Computed values

amorphous gallium zinc oxide with an atomic Ga:Zn ratio of 1:2, H atom (of a hydroxyl; nearest O at 0.985 and 1.84 Å; its O has Zn at 1.99 Å (which has 4 O), Zn at 2.01 Å (4 O), Zn at 2.03 Å (5 O)) at interstitial H (charge +1; as a hydroxyl; nearest metals Zn at 2.4 Å, Zn at 2.4 Å, Zn at 2.4 Å, Ga at 2.6 Å and Zn at 2.8 Å) / LAK on r2SCAN geometries (remark: such values missed their lab check, which had only other elements; a learned potential made the glass; includes a lasting rearrangement of the glass) / electric quadrupole coupling constant C_Q of the ²H nucleus 0.229 MHz / η (EFG) 0.03
polar orthorhombic Pca21 phase of HfO₂ codoped with nitrogen on 3.12% and hydrogen on 3.12% of the anion sites, stress-free, Hf32O60N2H2 cell, single domain, axis 1 the long one and 3 along the polarization as counted from fluorite / r2SCAN+rVV10 (remark: not checked against measurements) / elastic constant C11 410 GPa / elastic constant C22 413 GPa / elastic constant C33 415 GPa / elastic constant C23 137 GPa / elastic constant C13 122 GPa / elastic constant C12 156 GPa
the reaction chd* → cyclo[CH2CHCHCHCHCH]* + H* on Ir(111) precovered with 2.5 Me-amd per nm², 1.61 nm² cell, Me-amd: N,N'-dimethylacetamidinate, chd: 1,3-cyclohexadiene / rev-vdW-DF2 / C-H bond length in the transition state (breaking bond) 1.52 angstrom / magnitude of the imaginary frequency at the transition state in the rigid-slab approximation 748 cm-1 / net charge on the adsorbate at the saddle point (Bader partitioning) -0.24 e / zero-point energy correction to the forward activation energy -0.13 eV
WCl₆ on Si-terminated tetragonal WSi₂(112) with 3.2 N(CH₃)₂ nm⁻² preadsorbed, 1.24 nm² cell / RPBE//rev-vdW-DF2 (remark: the same calculation in rev-vdW-DF2 missed its lab check on clean surfaces; it may split as it lands; an adsorbed state may be short-lived) / ΔE_ads relative to the clean surface (positive = weaker adsorption) 1.13 eV
a parallel bilayer of H-WTe2 on GaS in AbbA BcB stacking, sites lettered from the bottom, anions in capitals, strained to a common lattice / rev-vdW-DF2 with spin-orbit coupling (remark: not checked against measurements) / K-point valence band edge referenced to the upper vacuum level -4.666 eV / VBM weight on layer 1 from the bottom 0.00 % / VBM weight on layer 2 from the bottom 100 % / CBM energy at the K point referenced to the top-surface vacuum level -3.965 eV / wavefunction weight on layer 1 from the bottom at the conduction band edge Ec 0.00 % / wavefunction weight on layer 2 from the bottom at the conduction band edge Ec 100 %
α-quartz GeO2 [P3121], Mg on Ge's site, in its lowest form at each charge / HSE06 (remark: a doubtful state; not checked against measurements) / ΔE^f (q = 0, hydrostatic, ΔV/V0 = -1.5%) -22 meV / ΔE^f (q = 0, hydrostatic, ΔV/V0 = +1.5%) 23 meV / change in defect formation energy at -2% biaxial strain in the (001) plane for charge state 0 -138 meV / change in defect formation energy at +2% biaxial strain in the (001) plane for charge state 0 143 meV / ΔE_form (-1% strain, uniaxial stress ∥ [100], q = 0, most stable orientation) -122 meV / ΔE_form (+1% strain, uniaxial stress ∥ [100], q = 0, most stable orientation) -57 meV
hafnon (hafnium silicate), P–Ti complex (P_Si–Ti_Hf), charge -2, spin 1/2, about C1 symmetry, nucleus: Si with 4 O at 1.62 to 1.63 Å, 3.46 Å from the atom with the most spin / DD-PBE0 on HSE06 geometries (remark: the isotropic part lacks core polarization) / Si-29 contact hyperfine constant -5.94 MHz / ²⁹Si dipolar hyperfine coupling T (A∥ = a_iso + 2T) -0.67 MHz
adsorbed Co(CH₂CHCH₂)(CO)₃ reacting with adsorbed H to give adsorbed Co(CO)₃ plus adsorbed CH₃CHCH₂ on the Si-terminated (111) surface of CoSi₂ precovered with 8.1 H per nm², 1.49 nm² cell / harmonic transition-state theory on r2SCAN+rVV10//rev-vdW-DF2 (remark: the same calculation in rev-vdW-DF2 missed its lab check on clean surfaces' barriers; the layer has a lower arrangement that the search missed; the barrier may be far too high, as the path may not begin at the reactant's lowest pose; only an estimate, as no saddle converged; may be too fast, as any rise to the separated fragments isn't counted) / common logarithm of the rate constant of the forward reaction in s⁻¹ per site, at 200 °C and unit coverages -4.4 / common logarithm of the rate constant of the forward reaction in s⁻¹ per site, at 300 °C and unit coverages -1.3 / common logarithm of the rate constant of the forward reaction in s⁻¹ per site, at 400 °C and unit coverages 0.9
gas-phase dissociative ionization e⁻ + TiCl2(NMe2) → TiCl2 + NMe2⁺ (rearranged) + 2 e⁻ / CCSD(T)//ωB97X-D3(BJ) (remark: not checked against measurements) / reaction threshold energy from thermochemistry at 0 K 9.45 eV
hydrogen-terminated silicon (100)-(2×1) with one hydrogen atom at each end of every dimer, gain peak (mostly the antisymmetric deformation of CH3 bonded to C) in the infrared difference spectrum (after less before, reacting groups only, field normal to the surface, 20 cm-1 line width) of the step Si-H* + Mo(NtBu)2(NMe2)2 → Si-Mo(NtBu)2(NMe2)* + HNMe2, 1.2 nm² cell / r2SCAN+rVV10 (remark: the product may have lower forms) / ν̃_harm 1480 cm-1
ZnMgSe₂ [P4̄m2], Ta at an interstitial site (Taᵢ), an ordered alloy / DD-RSH-CAM (remark: a lower state may be missing; spin-orbit coupling matters here, and is left out; less sure for a partly filled d or f shell; a charge may not be stable; this method missed its lab check) / (4+/3+) CTL above the VBM 0.14 eV / (4+/3+) CTL below the CBM 3.62 eV
α-alumina [R3̄c], Rh at an interstitial site (Rhᵢ), charge +2, spin 1/2, about Ci symmetry, nucleus: Al with 6 O at 1.80 to 2.10 Å, 2.86 Å from the atom with the most spin, mean of 2 alike / DD-PBE0 on HSE06 geometries / ²⁷Al CQ 2.76 MHz / Voronoi spin population of the atom -0.002 electrons
HF* on CsCl-structured RuSi(110), Ru/Si-terminated, precovered with 10.3 F nm⁻², 0.97 nm² cell / optB88-vdW//rev-vdW-DF2 (remark: the same calculation in rev-vdW-DF2 missed its lab check on clean surfaces; the surface itself rearranges; the layer rearranges into a lower form than its reference; the layer has a lower arrangement that the search missed; the search may have missed a lower arrangement of the layer; may include a further rebuilding of the surface; the layer is metastable) / binding energy to the surface (negative if bound) -0.59 eV
neutral aqueous hydrolysis of Ti(OH)₃–OTi(OH)₃ (a cluster mimicking TiO₂) at the Ti–O bond, no further explicit waters, etchant at 1 mol/L, hydrolysis / PBE0-D3(BJ)/SMD//B3LYP-D4 (remark: this method missed its lab check; the metal has fewer neighbors than in many solids, so may react far more easily than its film; the metal may hold too few waters; ωB97M-V's barriers on metals are below measured ones; forms with a further bridge, which can be much lower, were left out) / overall free-energy barrier ΔG‡ (25 °C, largest climb from the reactants or any earlier minimum) 48.8 kJ/mol / decadic logarithm of the Eyring–Polanyi rate per bond in s⁻¹ at 25 °C in neat water 4.2
wurtzite CdS (P6₃mc) in which 2.78% of the Cd sites hold In, a dopant density of 5.5×10²⁰ cm⁻³, periodic array of neutral dopants, at the undoped r2SCAN+rVV10 lattice, no spin-orbit coupling / TASK on r2SCAN geometries (remark: not checked against measurements) / unfolded-band spectral weight at kF 59 % / contribution of indium orbitals to the band on the Fermi surface (FS) 21 % / fraction of the band on the replaced host atom prior to doping, at the Fermi surface 1.5 %
molecular solid W(C₅H4C(CH3)3)2H₂, molecular crystal, space group P-1, 2 formula units per primitive cell, hypothetical packing copied from the Mo analogue / r2SCAN-D4//rev-vdW-DF2 (remark: the same calculation in rev-vdW-DF2 missed its lab check on differences between like compounds) / ΔH_sub(298 K) 102.8 kJ/mol
GaN (hexagonal, P63mc) with 2.78% Mn occupancy on the Ga site (1.2×10²¹ cm⁻³), periodic array of neutral dopants, at the undoped r2SCAN lattice, site symmetry 3m, no spin-orbit coupling / HSE06 on r2SCAN geometries (remark: not checked against measurements) / conduction band velocity normalized to the undoped band's at the level one electron per dopant would reach (corrected for the dopant array's band folding) 0.97 / Bloch spectral weight of the unfolded CB where EF would lie if each dopant donated one electron 95 % / Mn character of the conduction band at the Fermi level corresponding to one electron per dopant 3.0 % / wavefunction weight of the undoped conduction band on the replaced atom, at the nominal Fermi level for one electron per impurity atom 1.0 %
In₂O₃ in the amorphous phase, O atom (bonded to 4 In; 2.84 Å from the defect) at an O vacancy holding two H (charge +2; as one H on metal and a hydroxyl; the missing O was bonded to 3 In; nearest metals In at 2.2 Å, In at 2.3 Å, In at 2.4 Å, In at 3.2 Å and In at 3.2 Å) / r²SCAN (remark: such values missed their lab check; a learned potential made the glass) / oxygen-17 quadrupolar coupling C_Q -2.31 MHz / η (EFG) 0.42
Sb_1 on W(100) / r2SCAN+rVV10 (remark: the slab's magnetism may be an artefact) / shortest distance to an W atom at the transition state of the lowest-barrier hop 2.71 angstrom / Δz from the clean surface's topmost atom, at the saddle point of the hop with the lowest activation energy 2.15 angstrom / net atomic charge from Bader analysis at the saddle of the easiest hop -0.42 e / abs(ms) of the adatom from Hirshfeld partitioning, saddle point of the lowest-barrier hop 0.01 μB
nickel monoaluminide [Pm3̄m], adsorbed F* on the (110) facet, unreconstructed, with the step along [1-11], on the vicinal (5 4 -1) surface with terraces 10.5 Å wide, one F per 9.9 Å of step, with F in the terrace's middle, bonded to 2 Al of the terrace / PBEsol (remark: not checked against measurements) / energy relative to the most stable terrace site 0.00 eV
bromine-doped ZnSe (F-43m) with a dopant concentration of 6.9×10²⁰ atoms/cm³ (3.12% of the selenium replaced), periodic array of neutral dopants, at the undoped r2SCAN lattice, no spin-orbit coupling / LAK on r2SCAN geometries (remark: not checked against measurements) / Fermi energy measured from the bottom of the conduction band for rigid filling of the undoped host bands with as many electrons 1.073 eV / Fermi-level density of states N(EF) for the same number of electrons in rigid host bands 2.2e+21 per eV per cm³
5-coordinated surface site of GaF₃ (011̄2), ligand transfer F* + BBr3 → Br* + BFBr2, which hands Br to a top Ga atom (originally bonded to 5 F), 2.01 nm² cell / rev-vdW-DF2//r2SCAN+rVV10 (remark: r2SCAN+rVV10 missed its lab check on barriers; a lower path may exist; the saddle may be that of another motion) / reaction barrier with respect to the adsorbed reactant 0.11 eV / transition-state energy relative to the separated reactants -0.89 eV / backward barrier from the adsorbed product state 0.10 eV
SiH₃SiH₂SiH₂* on Ni/Si-terminated NiSi(111) bearing 0.6 pre-adsorbed 1,4-diisopropyl-1,4-diazabutadiene (iPr-dad) molecules per nm², 1.54 nm² cell, iPr-dad: 1,4-diisopropyl-1,4-diazabutadiene / RPBE//rev-vdW-DF2 (remark: the same calculation in rev-vdW-DF2 missed its lab check on clean surfaces; the clean surface's cell may differ in width) / ΔE_ads relative to the clean surface (positive = weaker adsorption) 0.15 eV
amorphous oxide with a metal composition of In:Ga:Zn = 3:1:1, O atom (bonded to 4 In; 2.59 Å from the defect) at an O vacancy holding two H (charge 0; as two H on metals; the missing O was bonded to 3 In and 1 Zn; nearest metals In at 2.1 Å, In at 2.1 Å, Zn at 2.3 Å, In at 2.5 Å and Zn at 2.9 Å) / r²SCAN (remark: not checked against measurements; a learned potential made the glass; with the core hole its sign may differ) / O 1s binding energy shift in the initial-state approximation, relative to the O mean in the pristine film 0.60 eV / initial-state O 1s core-level binding energy shift relative to the same atom in the defect-free structure 0.31 eV